formula	space group	system	method	remark	result
OH/H-terminated Si(100)-(2×1) (one of each per dimer, all OH on the same side of the dimer row)	-	O atom (in C2H4O2; bonded to C, and to Si of the surface) of reacted acetic acid (inserted into a surface Si-Si bond), surface coverage 0.85 nm⁻²	HSE06 ΔSCF on r2SCAN+rVV10 geometries	other products may be lower	O 1s core ionization energy (relative to the vacuum level of the surface with no adsorbate, calibrated using one experimental peak) 536.16 eV
gas-phase dissociative electron attachment e⁻ + Zn(acac) → Zn + acac⁻	-	acac: acetylacetonato	B2GP-PLYP-D3(BJ)//ωB97X-D3(BJ)	not checked against measurements	0 K thermochemical limit for the reaction -0.99 eV
Si₄O₅N₂/Si(001) interface	-	Si atom (bonded to 1 H at 1.48 Å, 1 O at 1.76 Å and 2 Si at 2.30 to 2.39 Å; bonded to the added H; 1.8 Å into the Si from the interface) at interstitial H (charge +1; 0.9 Å into the Si from the interface) in a stack	PBEsol ΔSCF on HSE06 geometries	atoms' shifts narrowly missed their lab check; one small model of the interface; the frozen core made Si's shifts 12% too large in test molecules	Si 2p core-level shift relative to the same atom in the defect-free structure 0.66 eV; Si 2p initial-state shift referenced to the same atom without the defect 0.54 eV; Si 2p chemical shift due to final-state effects, relative to the same atom in the defect-free system 0.12 eV
α-cristobalite SiO₂(101) surface with 4.9 single silanols/nm²	-	etch step (*O)3SiBr + HF(g) + H2O(g) → (*O)2SiBrF + *OH + H2O(g) (HF breaking the Si-O back bond, with H2O as the proton's relay), 1.63 nm² slab model	r2SCAN+rVV10	-	vibrational zero-point correction to ΔE‡ with respect to the pre-reaction adsorption complex -0.02 eV; ΔZPE (separated reactants → TS) 0.16 eV; ZPE contribution to E_coads of both molecules before reaction 0.18 eV; ΔZPE of reaction (isolated reactants to isolated products) 0.11 eV
Si–Si bond cleavage in the silicon cluster model SiH(SiH₃)₂-SiH₃ by aqueous HO₂⁻ with the O–O bond left intact	-	associative pathway, 3 additional explicit waters, etchant concentration 1 mol/L	ωB97M-V/SMD//B3LYP-D4	this method missed its lab check	E_elec(RC) rel. to isolated reactants -33.9 kJ/mol; electronic energy of the first transition state (Si-O bond formation) relative to the separated reactants -26.4 kJ/mol; electronic energy of the intermediate (IM, adduct) relative to the separated-reactant asymptote -34.0 kJ/mol; electronic energy of the second transition state relative to the separated reactants (Si-Si breaks and H transfer) 27.1 kJ/mol; electronic energy of the product complex relative to the isolated reactants -81.1 kJ/mol
bare W(110) as against amorphous SiO₂ with 4.1 × 10¹⁴ OH/cm²	-	initial uptake of HfCl4 after the inhibitor 1-hexyne (100 Pa; a layer with a one-molecule gap in each cell wherever it stays), precursor partial pressure 10 Pa	transition-state theory on rev-vdW-DF2//r2SCAN+rVV10 (no better than guessing on published processes)	this method missed its lab check on sticking probabilities; first steps on ideal surfaces, not a film's selectivity; one patch of a glass that a learned potential made; the slab has a lower form; this approach missed its lab check on selectivity; uptake on W(110) is rough	log10 uptake rate on W(110) minus log10 uptake rate on SiO₂ at 150 °C -18.8
amorphous InGaZnO4	-	H on metal at an O vacancy holding two H (charge 0)	LAK on r2SCAN geometries	such values missed their lab check, which had only other elements; a learned potential made the glass; some sites aren't minima in HSE06; some sites include a lasting rearrangement of the glass	arithmetic mean of the ²H C_Q magnitudes at 30 sites 0.065 MHz; magnitude of the ²H NQCC C_Q, lowest of 30 sites 0.032 MHz; largest ²H NMR quadrupolar coupling magnitude C_Q in a set of 30 sites 0.105 MHz; spread (1 s.d.) in the absolute value of the nuclear quadrupole coupling constant C_Q of ²H among 30 sites 0.020 MHz; size of the quadrupole coupling C_Q of ²H (mean over the 6 sites where it's bonded to 1 Ga and 1 Zn) 0.079 MHz; size of the quadrupole coupling C_Q of ²H (mean over the 5 sites where it's bonded to 2 In) 0.054 MHz
clean (0001) surface of ruthenium	-	reaction HfCp(NMe2)3 → Hf(C5H5)(NMe2)2* + NMe2* (HfCp(NMe2)3 = (cyclopentadienyl)tris(dimethylamido)hafnium) at a full inhibitor layer of pivalic acid (bound by tBuCOOH → C5H9O2* + ½ H2; 3.8 per nm²), less one molecule per cell,, at a gas pressure of 10 Pa, in a 1.57 nm² simulation cell	transition-state theory on r2SCAN+rVV10	not checked against measurements; the inhibitors move aside, over an unknown barrier; the product can fall back, so it assumes a further step that takes 1 s; with estimated vibrations	base-10 logarithm of the per-site net rate in s⁻¹ at 150 °C, assuming no competing reactions -22.0; base-10 logarithm of the per-site net rate in s⁻¹ at 250 °C, assuming no competing reactions -21.7; base-10 logarithm of the per-site net rate in s⁻¹ at 350 °C, assuming no competing reactions -21.5
reaction MoO2Cl2(g) + 1/2 chd(g) → Mo(s) + 1/3 C6H6(g) + CO2(g) + 2 HCl(g)	-	chd: 1,3-cyclohexadiene	optB88-vdW//rev-vdW-DF2	this method missed its lab check, putting depositions too far uphill	electronic energy change of the reaction, ΔE 1.55 eV; ΔG at 200 °C with each gas at 1 bar 0.31 eV; ΔG at 300 °C with each gas at 1 bar 0.09 eV; ΔG at 400 °C with each gas at 1 bar -0.14 eV
layered hexagonal (held flat) Al0.75Sc0.25N with B on 8.33% of the cation sites	-	clamped to the wurtzite phase's (0001) plane at -1% biaxial strain, one quasi-random Al32Sc12B4N48 cell	r2SCAN	not checked against measurements	a-axis lattice constant 3.178 angstrom; unit-cell edge c 4.643 angstrom
Si DB backed by three Si atoms near the Si(001)/Al₂O₃ interface	-	0.5 Å into the Si from interface 2, the lower (001) face of Si against Al2O3, total charge +1, reaction: Si-H + H on an anion → bare Si + H2	HSE06 + transition-state theory with a kT/h prefactor	one path at one site in one model; this method missed its lab check	order of magnitude, log10(k/s⁻¹), of the forward rate with zero-point vibrational energy correction at 125 °C -10.5; order of magnitude, log10(k/s⁻¹), of the forward rate with zero-point vibrational energy correction at 400 °C -0.7; log10(k_rev/s⁻¹) with zero-point energy correction at 125 °C 9.2; log10(k_rev/s⁻¹) with zero-point energy correction at 400 °C 11.0
Σ3 (112)[1-10] symmetric tilt grain boundary in bcc Fe	-	-	RPBE	not checked against measurements	work of separation, W_sep 4.27 J/m^2
tetragonal (P42/nmc) phase of Hf₀.₅Zr₀.₅O₂ doped with Gd on 6.25% of cation sites, with 1.56% of the O sites vacant for charge compensation	-	εxx = εyy = +1% referred to the polar phase's (111) plane, this phase's own lowest-energy orientation, one SQS realization, Hf₁₅Zr₁₅Gd₂O₆₃	r2SCAN	not checked against measurements; the tetragonal cell is distorted, and is tetragonal only on average	shortest axis of the pseudocubic unit cell 5.118 angstrom; middle pseudocubic lattice parameter 5.131 angstrom; pseudocubic long-axis length 5.234 angstrom
Si₃₆O₇₅H₆ model of amorphous SiO₂ with a 1:6 OH-to-Si ratio	-	reaction Si-O + H2O → Si-OH + H-O of one molecule with one Si-O bond, product structure from scission of a representative 1.62 Å bond in a 131° Si–O–Si bridge, target Si originally bound to 4 O, departing O to 2 Si	r2SCAN+rVV10	the glass is a bond-switching model	QTAIM charge of the attacked Si center 3.27 e; net Bader charge on the departing O -1.49 e; Bader charge on the O atom of the molecule -1.45 e; q_Bader(transferred H) 0.68 e
amorphous Al₂O₃ surface with an OH density of 7.2 nm⁻²	-	reaction O-H* + MoO2Cl2 → O-MoO2Cl* + HCl at a full inhibitor layer of butylphosphonic acid (bound by BuPO3H2 + OH* → PC4H10O3* + H2O; 5.4 per nm²), less one molecule per cell,, slab cell with a surface area of 1.11 nm²	r2SCAN+rVV10	not checked against measurements; one patch of a glass that a learned potential made; the reference layer relaxed to a lower form; the slab has a lower form	ΔE, separated reactants → adsorbed products -0.34 eV; overall energy change of reaction from isolated reactants to isolated products -0.84 eV
SiF₂ adsorbate on the Co/Si-terminated CoSi₂(110) facet	-	-	detailed balance with unit sticking on RPBE//rev-vdW-DF2	the same calculation in rev-vdW-DF2 missed its lab check on binding energies	log10(kd/s⁻¹) for desorption at 200 °C 1.6; log10(kd/s⁻¹) for desorption at 300 °C 4.2; log10(kd/s⁻¹) for desorption at 400 °C 6.0
MnP-type tungsten monophosphide	-	structure optimized with r2SCAN, axes chosen so that c > a > b	r2SCAN+SOC + Boltzmann transport with a constant relaxation time	the same calculation in r2SCAN missed its lab check on Hall coefficients for a constant mean free path; so anisotropic that a polycrystal's value can lie far from the mean	ordinary Hall coefficient for B ∥ a and ωcτ ≪ 1 at 295 K (RH < 0 for electrons) -1.45 ×10⁻¹⁰ m³/C; ordinary Hall effect (OHE) coefficient in a weak b-axis magnetic field at 295 K (negative for electrons) -5.19 ×10⁻¹⁰ m³/C; ordinary Hall resistivity per unit field ρH/B at 295 K for weak B along c (negative for electron-like conduction) 2.87 ×10⁻¹⁰ m³/C; ordinary RH at 295 K (low-field limit, directional average, negative if electron-like) -1.25 ×10⁻¹⁰ m³/C
outward migration of atomic nitrogen at the silicon-terminated (011) surface of IrSi	-	axes b < a < c, 1.3 N atoms/nm², from its most stable site 2.15 to 4.3 Å deep to that up to 2.15 Å deep	rev-vdW-DF2 + harmonic transition-state theory	not checked against measurements; a whole plane shifted sideways, so it may depend on the slab's size	rate constant at 200 °C expressed as log₁₀(k/s⁻¹) -0.9; rate constant at 300 °C expressed as log₁₀(k/s⁻¹) 1.6; rate constant at 400 °C expressed as log₁₀(k/s⁻¹) 3.3
the gas-phase dissociative ionization e⁻ + GeMe(OMe) → Ge(OMe)⁺ + CH3 + 2 e⁻	-	-	CCSD(T)//ωB97X-D3(BJ)	not checked against measurements	0 K thermochemical limit for the reaction 9.27 eV
OsAl	Pm3̄m, No. 221	site-exchange disorder, long-range order parameter S = 0.00, with 1 fully ordered and 0 fully disordered, static lattice, directionally averaged	LDA + Kubo-Greenwood on PBEsol geometries	not checked against measurements; run without spin, though such a defect may be magnetic; the lattice partly rebuilt itself on relaxing; a cell changed shape, which a film might not allow	residual resistivity ρ0 191 μΩ·cm
amorphous HfO₂ surface with an OH density of 6.7 nm⁻²	-	reaction [C6H13S]* + HfCp(NMe2)3 → NMe2* + [C6H13S]Hf(C5H5)(NMe2)2 (HfCp(NMe2)3 = (cyclopentadienyl)tris(dimethylamido)hafnium) at a full inhibitor layer of hexanethiol (bound by HexSH + OH* → C6H13S* + H2O; 4.2 per nm²), slab cell with a surface area of 1.19 nm²	HSE06-D3(BJ)//r2SCAN+rVV10	not checked against measurements; in the adsorbed product the ligand only bridges to the surface; one patch of a glass that a learned potential made; other bonds change too	ΔE, separated reactants → adsorbed products 2.02 eV
missing oxygen atom in amorphous In-Ga-Zn oxide with In, Ga and Zn in the atomic ratio 1:2:1	-	171-atom supercell, sample 4	DD-PBE0 + transition-state theory with r2SCAN prefactors	a learned potential made the glass; not checked against measurements; corrected for the glass's own relaxation	log10 D (cm²/s) at 100 °C, EF at the CBM, with trapping in charge state 0 -30.2; log10 D (cm²/s) at 200 °C, EF at the CBM, with trapping in charge state 0 -24.1; log10 D (cm²/s) at 300 °C, EF at the CBM, with trapping in charge state 0 -20.2; log10 D (cm²/s) at 400 °C, EF at the CBM, with trapping in charge state 0 -17.3
clean (111) surface of copper	-	tricarbonyl(trimethylenemethane)ruthenium adsorbed on a full inhibitor layer of methanethiol (bound by MeSH → CH3S* + ½ H2; 6.1 per nm²), at a gas pressure of 10 Pa, in a 1.48 nm² simulation cell	transition-state theory on rev-vdW-DF2//r2SCAN+rVV10	not checked against measurements; with estimated vibrations	lg θeq for molecular adsorption at 250 °C, with no reactions considered -9.9
AlMe3 adsorbed on hydroxylated rutile SnO2(110), with 4.7 terminal OH and 4.7 bridging OH per nm²	-	molecular adsorbate, areal density 0.78 nm⁻²	r2SCAN+rVV10	at best metastable, as a reacted form is lower in r2SCAN+rVV10	E_def(surface) 0.48 eV; adsorbate deformation energy 0.42 eV; interaction energy of the deformed adsorbate and surface -2.21 eV; nonlocal dispersion contribution to the adsorption energy -0.33 eV
aqueous silicon–silicon bond oxidation in the SiH₂(OH)–Si(OH)₃ cluster model of Si with peracetic acid as the oxidizer	-	3 more waters included explicitly, 1 mol dm⁻³ etchant, oxidation proceeds stepwise	r2SCAN-D4/SMD//B3LYP-D4	this method missed its lab check	ΔG‡(25 °C, largest rise from reactants or any earlier minimum) 61.5 kJ/mol; log10 of the reaction rate per bond in 1/s from the Eyring equation at 25 °C with 1 M etchant 2.0
Σ9 (114)[1-10] symmetric tilt grain boundary in rock-salt HfN	-	-	PBEsol	not checked against measurements	specific grain boundary energy 2.380 J/m^2
solid Cu(tfac)2	-	molecular crystal in the P1̄ structure, primitive cell of 1 formula unit	r2SCAN-D4//rev-vdW-DF2	the same calculation in rev-vdW-DF2 missed its lab check on differences between like compounds	static sublimation energy without vibrational contributions 130.4 kJ/mol; sublimation enthalpy ΔH_sub at 298 K 123.9 kJ/mol; D4 London dispersion contribution to the sublimation energy (no vibrations) 66.2 kJ/mol
sphalerite-type GaN with Mg and Hf occupying 16.7% and 16.7% of the cation sublattice, respectively	-	cell and ions relaxed to zero stress, single Ga₃₂Mg₈Hf₈N₄₈ SQS cell	r2SCAN+rVV10	not checked against measurements	a-axis lattice constant 4.597 angstrom
Si-N bond breaking by F⁻(aq) in SiCN modeled as a Si(OH)₃-NHSi(CH₃)₃ cluster	-	3 extra explicit H2O, [etchant] = 1 M, associative alternative to the lowest pathway found	ωB97M-V/C-PCM//B3LYP-D4	this method missed its lab check; ωB97M-V's Si-N barriers are far below those from measured etch rates	ΔG‡(25 °C, largest rise from reactants or any earlier minimum) 84.9 kJ/mol
two-atom system of uncharged Rb and Hg in free space	-	lowest potential curve found, separated-atom asymptote set to zero	scalar-relativistic Hartree-Fock	not checked against measurements	V(r = 0.8 Å) 674.7 eV; V(r = 0.9 Å) 417.3 eV; V(r = 1 Å) 263.2 eV; V(r = 1.1 Å) 170.4 eV; V(r = 1.2 Å) 113.2 eV; V(r = 1.3 Å) 76.87 eV
hexagonal ZnO (P63mc) in which Al substitutes for 2.08% of the Zn (dopant concentration 8.8×10²⁰ cm⁻³)	-	neutral dopants in a periodic supercell, undoped r2SCAN lattice parameters, without SOC	r2SCAN	not checked against measurements	number of free electrons donated by each dopant atom 1
gaseous GaMe2(AsH3)	-	name: (arsine)dimethylgallium	ωB97M-V//ωB97X-D3(BJ)	-	Ga(4p) character of the attached electron's orbital at the anion's equilibrium geometry 36 %; Ga(4s) character of the attached electron's orbital at the anion's equilibrium geometry 26 %; C(2p) character of the attached electron's orbital at the anion's equilibrium geometry 14 %; H(1s) character of the attached electron's orbital at the anion's equilibrium geometry 10 %; excess-electron orbital weight outside the occupied free-atom shells (relaxed anion) 6 %; r_rms of the extra electron's orbital in the relaxed anion 2.3 angstrom